{"compound": "hydroxylated β-Ga2O3(010), with 5.8 terminal OH and 5.8 bridging OH per nm²", "system": "reaction O-H* + GaMe2(OiPr) → O-GaMe(OiPr)* + CH4 (first ligand exchange), 1.37 nm² cell", "method": "rev-vdW-DF2//r2SCAN+rVV10", "remark": "not checked against measurements; a surface atom is also pulled from its site; other bonds change too", "energy change on going from the separated reactants to the separated products [eV]": -2.09, "desorption energy of the gas-phase product [eV]": 0.11}
{"compound": "breakdown of RuCl2(CO) already adsorbed on Al/Ru-terminated RuAl(110) into RuCl2* and CO*", "method": "rev-vdW-DF2", "remark": "this method puts whole depositions too far uphill", "surface reaction energy ΔE, each adsorbate in its own cell [eV]": -0.17}
{"compound": "the reaction C2H2* → 2 CH* on Si/Ti-terminated C54-TiSi2(131) (axes a < b < c)", "method": "rev-vdW-DF2", "remark": "not checked against measurements", "surface reaction energy ΔE, each adsorbate in its own cell [eV]": -0.04}
{"compound": "*SiF2N(CH3)2 → *SiFN(CH3)2 + *F on the Co/Si-terminated CoSi2(110) facet", "method": "rev-vdW-DF2", "remark": "not checked against measurements; the surface itself rearranges", "surface reaction energy ΔE, each adsorbate in its own cell [eV]": 0.60}
{"compound": "amorphous Si40O70 cell representing SiOₓ at x = 1.75", "system": "reaction Si-O + HCl → Si-Cl + H-O of one molecule with one Si-O bond, lowest among the bonds of this kind examined", "method": "r2SCAN+rVV10", "remark": "this method missed its lab check on reaction energies; the glass is a bond-switching model", "overall reaction energy from the free gas molecule and guest-free glass to the product (negative if downhill) [eV]": -0.36}
{"compound": "*AlH3Cl + *NiCl → *AlH2Cl + *NiHCl on Al-terminated Ni2Al3(10-11)", "method": "optB88-vdW//rev-vdW-DF2", "remark": "this method puts whole depositions too far uphill", "surface reaction energy ΔE, each adsorbate in its own cell [eV]": -0.10}
{"compound": "the reaction Al(CH3CH(CH2)CH3)2I* → Al(CH3CH(CH2)CH3)2* + I* on Al/Cu-terminated η2-CuAl(001) (axes b < c < a)", "method": "optB88-vdW//rev-vdW-DF2", "remark": "this method puts whole depositions too far uphill", "surface reaction energy ΔE, each adsorbate in its own cell [eV]": -0.01}
{"compound": "reaction Ni(CH3CH(CH2)CH3)Cl* → Ni(CH3C(CH2)CH3)Cl* + H* on Al-terminated NiAl(100)", "method": "RPBE//rev-vdW-DF2", "remark": "this method puts whole depositions too far uphill; a bond is so stretched that an adsorbate may be little more than its pieces", "surface reaction energy ΔE, each adsorbate in its own cell [eV]": -0.10}
{"compound": "reaction RuO(cymene)* → Ru(cymene)* + O* on Ru(10-15) precovered with 8.9 O per nm²", "system": "1.69 nm² cell, cymene: p-cymene", "method": "r2SCAN+rVV10//rev-vdW-DF2", "remark": "this method puts whole depositions too far uphill; the layer rearranges into a higher form than its reference, and a lower one may exist; the layer rearranges into a lower form than its reference; the layer has a lower arrangement that the search missed; the search may have missed a lower arrangement of the layer", "surface reaction energy ΔE, each adsorbate in its own cell [eV]": -0.86}
{"compound": "acac dissociation from adsorbed Al(acac)(CH3)2 to Al(CH3)2* + acac* on Rh(100)", "system": "acac: acetylacetonate", "method": "rev-vdW-DF2", "remark": "this method puts whole depositions too far uphill", "surface reaction energy ΔE, each adsorbate in its own cell [eV]": 0.65}
{"compound": "reaction Al(acac)(CH3)2* → Al(CH3)2* + acac* on Al/Cu-terminated θ-CuAl2(101)", "system": "acac: acetylacetonate", "method": "optB88-vdW//rev-vdW-DF2", "remark": "this method puts whole depositions too far uphill", "surface reaction energy ΔE, each adsorbate in its own cell [eV]": 0.45}
{"compound": "bare (0001) face of low quartz (SiO2) terminated by siloxane groups", "system": "reaction WF6 → WF5* + F* (dissociative adsorption), calculated in a cell of 1.44 square nanometers", "method": "r2SCAN+rVV10", "remark": "not checked against measurements; another bond may react more easily; may be largely strain", "product energy relative to the isolated reactants [eV]": 2.19}
{"compound": "reaction Ni(CH2CHCH2)(Cp)* + H* → Ni(Cp)* + CH3CHCH2* on Ni/Si-terminated NiSi(010) (axes b < a < c)", "method": "optB88-vdW//rev-vdW-DF2", "remark": "this method puts whole depositions too far uphill", "surface reaction energy ΔE, each adsorbate in its own cell [eV]": -1.75}
{"compound": "N2H4* → NH2NH* + H* on Ir(111) already carrying 2.9 × 10¹⁴ PF3/cm²", "system": "1.03 nm² of surface per periodic cell", "method": "RPBE//rev-vdW-DF2", "remark": "not checked against measurements", "surface reaction energy ΔE, each adsorbate in its own cell [eV]": -0.09}
{"compound": "amorphous Si2N2O", "system": "reaction Si-O + H2S → Si-SH + H-O of one molecule with one Si-O bond, mean over 3 typical bonds", "method": "r2SCAN+rVV10", "remark": "this method missed its lab check on reaction energies; a learned potential made the glass; at some sites the attacked bond doesn't fully break", "overall reaction energy from the free gas molecule and guest-free glass to the product (negative if downhill) [eV]": 2.63}
{"compound": "otherwise saturated H/Si(001)-(2×1) surface", "system": "reaction C3H7* → H* + C3H6(g) (β-hydride elimination; the group's β H atom goes to the Si atom that bore the alkyl) at the two atoms of one dimer (Si-C3H7 and Si-H), calculated in a cell of 2.36 square nanometers", "method": "r2SCAN+rVV10", "remark": "not checked against measurements", "reaction energy to the separated products [eV]": 1.58, "reaction energy to the bound products, pre-desorption [eV]": 1.39, "E_des of the gas-phase product [eV]": 0.18}